Simulation summary

Within r²SCAN, an O atom (bonded to 3 Ga; 3.18 Å from the defect) at interstitial H (charge +1; as a hydroxyl; nearest metals Ga at 2.4 Å, Ga at 2.4 Å, Ga at 2.8 Å, Zn at 2.9 Å and Ga at 3.0 Å) in amorphous mixed oxide of indium, gallium and zinc in the atomic proportions 1:4:1 (remark: such values missed their lab check; a learned potential made the glass) is found to have a ¹⁷O QCC (C_Q) of 5.34 MHz and an asymmetry parameter of the nuclear quadrupole interaction of 0.55.
An O atom (bonded to 3 In and 1 Ga; 3.06 Å from the defect) at an O vacancy (charge 0; the missing O was bonded to 3 In; nearest metals In at 1.7 Å, In at 1.9 Å, In at 2.0 Å, In at 3.6 Å and Zn at 3.7 Å) in amorphous In-Ga-Zn oxide (In:Ga:Zn = 3:1:1) was studied in HSE06 on r2SCAN geometries (remark: such values missed their lab check; a learned potential made the glass), where its ¹⁷O QCC (C_Q) equals -2.11 MHz.
An O atom (bonded to 1 Ga and 3 Zn; 3.15 Å from the defect) at an O vacancy (charge 0; the missing O was bonded to 3 In and 1 Zn; nearest metals Zn at 1.9 Å, In at 1.9 Å, In at 2.1 Å, In at 2.3 Å and Ga at 3.3 Å) in amorphous mixed oxide of indium, gallium and zinc in the atomic proportions 2:1:3 was studied in HSE06 on r2SCAN geometries (remark: such values missed their lab check; a learned potential made the glass), where its ¹⁷O QCC (C_Q) equals 2.18 MHz.
Within r²SCAN, an O atom (bonded to 1 In and 3 Zn at 1.95 to 2.48 Å) in amorphous mixed oxide of indium, gallium and zinc in the atomic proportions 1:1:4 (non-defective cell, melt-quench realization 6) (remark: such values missed their lab check; a learned potential made the glass) is found to have a ¹⁷O QCC (C_Q) of -1.78 MHz and an asymmetry parameter of the nuclear quadrupole interaction of 0.42.
An O atom (bonded to 1 In and 3 Zn; 3.23 Å from the defect) at an O vacancy holding one H (charge +1; as H on metal; the missing O was bonded to 2 In, 1 Ga and 1 Zn; nearest metals Zn at 2.0 Å, In at 2.2 Å, In at 2.3 Å, Ga at 2.5 Å and In at 3.3 Å) in amorphous mixed oxide of indium, gallium and zinc in the atomic proportions 1:2:1 was studied in HSE06 on r2SCAN geometries (remark: such values missed their lab check; a learned potential made the glass; the sign means little, as η is near 1), where its ¹⁷O QCC (C_Q) equals -2.42 MHz.
Within HSE06 on r2SCAN geometries, an O atom (neighbours Ga at 1.92 Å (which has 6 O), Ga at 1.97 Å (5 O), In at 2.06 Å (5 O); 2.52 Å from the defect) at an O vacancy (charge 0; the missing O was bonded to 2 In and 1 Ga; nearest metals Ga at 1.5 Å, In at 1.9 Å, In at 2.4 Å, In at 3.2 Å and Ga at 3.3 Å) in amorphous In-Ga-O with In:Ga = 2:1 (remark: such values missed their lab check; a learned potential made the glass) is found to have a ¹⁷O QCC (C_Q) of 4.24 MHz and an asymmetry parameter of the nuclear quadrupole interaction of 0.48.
Within LAK on r2SCAN geometries, an O atom (bonded to 1 In, 1 Ga and 2 Zn; 2.19 Å from the defect) at interstitial H (charge +1; as a hydroxyl; nearest metals Zn at 2.4 Å, Ga at 2.6 Å, Zn at 2.6 Å, Zn at 2.7 Å and In at 2.8 Å) in amorphous In-Ga-Zn oxide (In:Ga:Zn = 5:1:6) (remark: such values missed their lab check; a learned potential made the glass) is found to have a ¹⁷O QCC (C_Q) of -2.96 MHz.
An O atom (bonded to 4 Zn; 3.10 Å from the defect) at interstitial H (charge +1; as a hydroxyl; nearest metals Zn at 2.4 Å, Ga at 2.5 Å, Zn at 2.6 Å, Ga at 2.6 Å and Zn at 2.8 Å) in amorphous Ga-Zn oxide (Ga:Zn = 1:5) was studied in r²SCAN (remark: such values missed their lab check; a learned potential made the glass), where its ¹⁷O QCC (C_Q) equals -2.09 MHz and its asymmetry parameter of the nuclear quadrupole interaction equals 0.66.
Within LAK on r2SCAN geometries, an O atom (bonded to 3 Ga; 2.78 Å from the defect) at an O vacancy holding two H (charge +2; as one H on metal and a hydroxyl; the missing O was bonded to 2 Ga and 1 Zn; nearest metals Ga at 1.5 Å, Zn at 2.4 Å, Ga at 2.5 Å, Zn at 3.1 Å and Zn at 3.3 Å) in amorphous Ga-Zn-O with Ga:Zn = 1:1 (remark: such values missed their lab check; a learned potential made the glass) is found to have a ¹⁷O QCC (C_Q) of 5.68 MHz.
Within LAK on r2SCAN geometries, an O atom (bonded to 1 In, 1 Ga and 2 Zn; 3.08 Å from the defect) at an O vacancy with one H 2.9 Å away (charge -1; as H on metal; the missing O was bonded to 2 In, 1 Ga and 1 Zn; the metals nearest to the vacant site are Ga at 1.6 Å, In at 1.9 Å, Zn at 2.3 Å, In at 2.3 Å and Zn at 3.0 Å) in amorphous In-Ga-Zn oxide (In:Ga:Zn = 2:1:1) (remark: such values missed their lab check; a learned potential made the glass; it may ionize in a larger cell; metals trap two of the electrons, and in HSE06 such forms are almost never as stable as charge +1) is found to have a ¹⁷O QCC (C_Q) of 2.48 MHz.
Within HSE06 on r2SCAN geometries, an O atom (bonded to 1 In, 1 Ga and 1 Zn; 2.98 Å from the defect) at an O vacancy holding two H (charge 0; as two H on metals; the missing O was bonded to 1 In and 3 Zn; nearest metals Zn at 1.8 Å, In at 1.9 Å, Zn at 2.0 Å, Zn at 3.2 Å and Zn at 3.2 Å) in InGaZnO$_{4}$ in a low-density amorphous state at 4.75 g/cm³ (remark: such values missed their lab check; a learned potential made the glass; includes a lasting rearrangement of the glass) is found to have a ¹⁷O QCC (C_Q) of 4.41 MHz.
An O atom (bonded to 2 In and 2 Zn at 1.91 to 2.23 Å) (the lower in coupling of 2 such) in amorphous mixed oxide of indium, gallium and zinc in the atomic proportions 5:1:3 (non-defective cell, melt-quench realization 5) was studied in r²SCAN (remark: such values missed their lab check; a learned potential made the glass), where its ¹⁷O QCC (C_Q) equals -1.22 MHz and its asymmetry parameter of the nuclear quadrupole interaction equals 0.48.
Within r²SCAN, an O atom (bonded to 4 In; 2.81 Å from the defect) at interstitial H (charge -1; as H on metal; nearest metals In at 1.8 Å, In at 2.3 Å, In at 2.5 Å, In at 3.1 Å and In at 3.1 Å) in amorphous In-Zn oxide (In:Zn = 5:1) (remark: such values missed their lab check; a learned potential made the glass; usually not the lowest form at this charge; includes a lasting rearrangement of the glass; the sign means little, as η is near 1) is found to have a ¹⁷O QCC (C_Q) of 2.40 MHz and an asymmetry parameter of the nuclear quadrupole interaction of 0.97.
An O atom (bonded to 1 Ga and 2 Zn; 2.93 Å from the defect) at an O vacancy (charge 0; the missing O was bonded to 1 Ga and 2 Zn; nearest metals Zn at 1.6 Å, Ga at 1.6 Å, Zn at 2.1 Å, Zn at 3.3 Å and Ga at 3.3 Å) in amorphous In-Ga-Zn oxide (In:Ga:Zn = 1:1:2) was studied in r²SCAN (remark: such values missed their lab check; a learned potential made the glass; includes a lasting rearrangement of the glass), where its ¹⁷O QCC (C_Q) equals 3.82 MHz and its asymmetry parameter of the nuclear quadrupole interaction equals 0.33.
An O atom (bonded to 1 In, 1 Ga and 2 Zn at 1.86 to 2.26 Å) in amorphous mixed oxide of indium, gallium and zinc in the atomic proportions 1:3:2 (non-defective cell, melt-quench realization 8) was studied in HSE06 on r2SCAN geometries (remark: such values missed their lab check; a learned potential made the glass), where its ¹⁷O QCC (C_Q) equals -2.65 MHz.
An O atom (bonded to 1 In and 3 Zn; 3.01 Å from the defect) at an O vacancy holding two H (charge 0; as two H on metals; the missing O was bonded to 4 Zn; nearest metals Zn at 1.7 Å, Zn at 2.0 Å, Zn at 2.5 Å, Zn at 3.1 Å and Zn at 3.4 Å) in amorphous In-Zn-O with In:Zn = 1:3 was studied in LAK on r2SCAN geometries (remark: such values missed their lab check; a learned potential made the glass; includes a lasting rearrangement of the glass), where its ¹⁷O QCC (C_Q) equals -2.87 MHz.
Within LAK on r2SCAN geometries, an O atom (bonded to 4 In; 3.10 Å from the defect) at an O vacancy (charge +2; the missing O was bonded to 3 In; nearest metals In at 2.2 Å, In at 2.3 Å, In at 2.4 Å, Ga at 3.6 Å and Ga at 3.8 Å) in amorphous In-Ga oxide (In:Ga = 3:1) (remark: such values missed their lab check; a learned potential made the glass; includes a lasting rearrangement of the glass) is found to have a ¹⁷O QCC (C_Q) of -0.85 MHz.
An O atom (bonded to 2 In and 1 Zn; 3.71 Å from the defect) at two interstitial H from a split H2 (charge 0; as one H on metal and a hydroxyl; the metals nearest to either H are Zn at 1.6 Å, In at 2.7 Å, In at 2.8 Å, Zn at 2.8 Å and In at 3.1 Å) in amorphous mixed oxide of indium, gallium and zinc in the atomic proportions 2:1:2 was studied in r²SCAN (remark: such values missed their lab check; a learned potential made the glass; the sign means little, as η is near 1), where its ¹⁷O QCC (C_Q) equals 4.76 MHz and its asymmetry parameter of the nuclear quadrupole interaction equals 0.98.
An O atom (bonded to 3 In; 3.13 Å from the defect) at interstitial H (charge -1; as a hydroxyl; nearest metals Ga at 2.5 Å, In at 2.7 Å, In at 2.9 Å, In at 2.9 Å and In at 2.9 Å) in amorphous mixed oxide of indium, gallium and zinc in the atomic proportions 10:1:1 was studied in r²SCAN (remark: such values missed their lab check; a learned potential made the glass; metals trap two of the electrons, and in HSE06 such forms are almost never as stable as charge +1), where its ¹⁷O QCC (C_Q) equals 4.69 MHz and its asymmetry parameter of the nuclear quadrupole interaction equals 0.19.
Within HSE06 on r2SCAN geometries, an O atom (bonded to 1 In and 2 Ga; 3.18 Å from the defect) at an O vacancy holding two H (charge +2; as one H on metal and a hydroxyl; the missing O was bonded to 3 Ga; nearest metals Ga at 1.9 Å, Ga at 2.0 Å, Ga at 2.4 Å, In at 3.3 Å and Ga at 3.3 Å) in amorphous In-Ga-O with In:Ga = 1:1 (remark: such values missed their lab check; a learned potential made the glass) is found to have a ¹⁷O QCC (C_Q) of 5.74 MHz.
Within r²SCAN, an O atom (bonded to 1 In and 3 Zn; 3.51 Å from the defect) at an O vacancy (charge 0; the missing O was bonded to 3 In; nearest metals In at 1.3 Å, In at 1.7 Å, In at 3.4 Å, Zn at 3.5 Å and In at 3.5 Å) in amorphous In-Zn oxide (In:Zn = 2:1) (remark: such values missed their lab check; a learned potential made the glass; the structure isn't a minimum in HSE06; it may ionize in a larger cell; includes a lasting rearrangement of the glass) is found to have a ¹⁷O QCC (C_Q) of -2.39 MHz and an asymmetry parameter of the nuclear quadrupole interaction of 0.53.
An O atom (bonded to 3 In and 1 Zn; to 3 In without the defect; 2.74 Å from the defect) at interstitial H (charge -1; as H on metal; nearest metals In at 1.8 Å, In at 2.7 Å, Zn at 2.9 Å, In at 2.9 Å and Zn at 3.5 Å) in amorphous In-Zn-O with In:Zn = 1:1 was studied in r²SCAN (remark: such values missed their lab check; a learned potential made the glass; the structure isn't a minimum in HSE06; usually not the lowest form at this charge), where its ¹⁷O QCC (C_Q) equals 4.55 MHz and its asymmetry parameter of the nuclear quadrupole interaction equals 0.47.
Within r²SCAN, an O atom (neighbours Zn at 1.80 Å (which has 3 O), Ga at 1.89 Å (4 O), Zn at 1.99 Å (5 O), Zn at 2.16 Å (4 O); 3.59 Å from the defect) at an O vacancy (charge +2; the missing O was bonded to 1 Ga and 3 Zn; nearest metals Zn at 2.5 Å, Zn at 2.7 Å, Zn at 2.8 Å, Zn at 2.9 Å and Ga at 3.0 Å) in amorphous Ga-Zn-O with Ga:Zn = 1:2 (remark: such values missed their lab check; a learned potential made the glass; includes a lasting rearrangement of the glass) is found to have a ¹⁷O QCC (C_Q) of 2.98 MHz and an asymmetry parameter of the nuclear quadrupole interaction of 0.65.
Within r²SCAN, an O atom (bonded to 1 In and 3 Ga at 1.89 to 2.26 Å) in amorphous In-Ga oxide (In:Ga = 1:5) (defect-free, quenched sample 6) (remark: such values missed their lab check; a learned potential made the glass) is found to have a ¹⁷O QCC (C_Q) of 3.37 MHz and an asymmetry parameter of the nuclear quadrupole interaction of 0.34.